{"compound": "LaScAl2O6", "space_group": "P4/mmm", "system": "sheared by +2.25% between the [100] and [001] axes", "method": "DFT-r2SCAN", "hole conductivity effective mass (directional harmonic mean) [mₑ]": 0.791, "strain energy [meV atom⁻¹]": 2.306, "τ [GPa]": 3.249}
{"compound": "InAl4NSb4", "space_group": "R3m", "method": "DFT-r2SCAN", "ΔE_f [eV/atom]": -0.1}
{"compound": "BeHgZn2Te4", "space_group": "R3m", "method": "DFT-PBEsol", "ΔE_f [eV/atom]": -0.3}
{"compound": "ordered PbSe0.75Te0.25", "space_group": "P2/c", "method": "DFT-r2SCAN", "average volume per atom [Å^3/atom]": 31}
{"compound": "LiLuO2", "space_group": "I41/amd", "system": "+0.75% (110) biaxial strain", "method": "DFT-r2SCAN", "average volume per atom [Å^3/atom]": 12}
{"compound": "HfTi2C4", "space_group": "Immm", "system": "lattice parameters set to HfTi2B4 values", "method": "DFT-PBEsol", "average nearest-neighbor distance [Å]": 1.988, "average C-site bond length (first coordination sphere) [Å]": 1.841}
{"compound": "AgCuCdSiS4", "space_group": "I-4", "method": "DFT-r2SCAN", "ΔE_f [eV/atom]": -0.6}
{"compound": "Cs2SrSnGeTe4", "space_group": "Cm", "system": "on the lattice of Cs2SrSnGeSe4", "method": "DFT-r2SCAN", "average nearest-neighbor distance [Å]": 2.996, "average Te-site bond length (first coordination sphere) [Å]": 2.879}
{"compound": "alpha-iron", "system": "uniaxial [111] strain of -0.8%", "method": "EAM (force field)", "strain energy [meV atom⁻¹]": 0.667, "axial stress under uniaxial loading (tensile positive) [GPa]": -2.292}
{"compound": "CaInSbSe", "space_group": "R3m", "method": "SevenNet-l3i5 (machine-learned potential)", "ΔE_f [eV/atom]": -0.9}
{"compound": "TiTa3B4", "space_group": "Pmm2", "method": "DFT-r2SCAN", "ΔE_f [eV/atom]": -0.9}
{"compound": "SiSb4Te7", "space_group": "P-3m1", "method": "r2SCAN+rVV10", "ΔE_f [eV/atom]": -0.1}
{"compound": "AuGeSb", "space_group": "F-43m", "system": "+3% uniaxial strain along [110], other dimensions held", "method": "HSE12s", "density of states within about 0.2 eV of the Fermi energy [states/eV per atom]": 0.208, "average Fermi velocity [10⁵ m/s]": 8.489}
{"compound": "Mg2Sc2O5", "space_group": "P63/mmc", "system": "uniaxial [1-100] strain of -4.5%", "method": "DFT-HSE06", "theoretical min. direct gap [eV]": 5.103, "strain energy [meV atom⁻¹]": 11.73, "axial stress under uniaxial loading (tensile positive) [GPa]": -6.305}
{"compound": "CoAu5", "space_group": "Cmmm", "method": "DFT-PBEsol", "remark": "not the ground state", "spin polarisation in the vicinity of the Fermi level [%]": -67.17, "maximum local spin moment [μ_B]": 1.743, "MAE (positive for easy axis) [meV atom⁻¹]": -0.057, "magnetocrystalline anisotropy energy density (positive for an easy axis) [MJ/m³]": -0.571, "orbital moment m_orb of the most strongly magnetic element [μ_B]": 0.085}
{"compound": "ZnAl2SnN4", "space_group": "Pm", "method": "DFT (LDA)", "average volume per atom [Å^3/atom]": 12}
{"compound": "Rb2CdPb", "space_group": "Cmcm", "method": "DFT-r2SCAN", "ΔE_f [eV/atom]": -0.3}
{"compound": "Ir3P2", "space_group": "P-4m2", "method": "DFT-HSE06", "average volume per atom [Å^3/atom]": 14}
{"compound": "Cs3KPd2H4", "space_group": "Amm2", "method": "PET-MAD-S 1.6+D3(BJ) (machine-learned potential)", "average volume per atom [Å^3/atom]": 24}
{"compound": "ordered Na0.25Li0.75AuBr2", "space_group": "R-3m", "method": "DFT-HSE06", "theoretical min. direct gap [eV]": 4.031}
{"compound": "Ag2PdF3Br", "space_group": "Amm2", "method": "DFT (LDA)", "theoretical electronic band gap [eV]": 0.3}
{"compound": "Zn3STe2", "space_group": "C222", "method": "Stillinger-Weber (force field)", "remark": "doubtful: it relaxed to a cell whose proportions differ from the given one's by over 8%", "lowest Γ-point phonon frequency excluding acoustic modes (imaginary reported as negative) [cm^-1]": 46.67}
{"compound": "ordered Ba0.5Sr0.5TaO3", "space_group": "P4/mmm", "method": "DFT-r2SCAN", "ΔE_f [eV/atom]": -3.2}
{"compound": "YIn5AlN7", "space_group": "R3m", "system": "-1% (0001) biaxial strain", "method": "DFT-PBEsol", "strain energy [meV atom⁻¹]": 3.301, "average in-plane normal stress (+ tensile, − compressive) [GPa]": -4.183}
{"compound": "W2PtCo2Si4", "space_group": "P3m1", "method": "DFT-HSE06", "average volume per atom [Å^3/atom]": 14}
{"compound": "VRu2TiN4", "space_group": "P3m1", "method": "DFT-r2SCAN", "calculated density [g/cc]": 7.654, "average nearest-neighbor distance [Å]": 2.038, "lattice parameter along the a axis [Å]": 2.857, "cell parameter along the c axis [Å]": 10.95, "avg. NN distance at the Ti site (6 neighbors) [Å]": 2.064}
{"compound": "Ta4C3P", "space_group": "R-3m", "method": "DFT (LDA)", "average volume per atom [Å^3/atom]": 12}
{"compound": "AlB2N2Sb", "space_group": "P3m1", "method": "DFT-HSE06", "remark": "doubtful: it includes the strain energy of another functional's geometry", "ΔE_f [eV/atom]": 0.0}
{"compound": "chalcopyrite cadmium silicon arsenide", "method": "PET-MAD-S 1.6 (machine-learned potential)", "bulk modulus B [GPa]": 64}
{"compound": "FePtAl", "space_group": "P63/mmc", "method": "LAK", "net magnetization [Bohr magnetons per atom]": 1.0}
{"compound": "SrSnZr2O6", "space_group": "R3", "method": "DFT-r2SCAN", "average volume per atom [Å^3/atom]": 16}
{"compound": "Mn4Co8SnPb3", "space_group": "Pm-3m", "system": "uniaxial [001] strain of -1.6%", "method": "DFT-PBEsol", "calculated density [g/cc]": 11.16, "average nearest-neighbor distance [Å]": 2.568, "minimum first-shell coordination distance d_min of Co [Å]": 2.549, "largest Co–ligand distance in the first coordination shell [Å]": 3.053, "average Poisson strain [%]": 0.616}